gas-phase ion-pair formation e⁻ + SiMe2(OSiMe3)2 → (CH3)2SiOSi(CH3)2OSi(CH3)3⁺ + CH3⁻ + e⁻, parent molecule: octamethyltrisiloxane / ωB97M-V//ωB97X-D3(BJ) (remark: not checked against measurements) / thermochemical threshold energy at 0 K: 9.46 eV
a-SiO2 with an OH site density of 4.1 sites/nm², reaction O-H* + MoCl5 → O-MoCl4* + HCl at a full inhibitor layer of 2,2,6,6-tetramethyl-3,5-heptanedione (enol) (bound by Hthd + OH* → C11H19O2* + H2O; 1.4 per nm²), 1.45 nm² cell, gas at 10 Pa / transition-state theory on r²SCAN+rVV10 (remark: not checked against measurements; one patch of a glass that a learned potential made; the reference layer relaxed to a lower form; the slab has a lower form; with estimated vibrations) / Arrhenius activation energy of the reaction from the adsorbed state (400 °C): 0.94 eV / log10 of the prefactor of the reaction from the adsorbed state in s⁻¹ (400 °C): 11.1 / log10 of the rate constant of the reaction from the adsorbed state in s⁻¹ (400 °C): 4.1 / log10 of the reverse rate constant in s⁻¹ (400 °C): 10.4 / log10 of the reaction probability per collision (400 °C): -8.6